DFT results

At the hybrid DFT (HSE06) level, CdMgSe₂ (Pmc2₁) shows a volume of 27.7 Å³ per atom.
According to optB88-vdW, InB₃Sb₂As₂ (Amm2) has a volume of 20.0 Å³ per atom.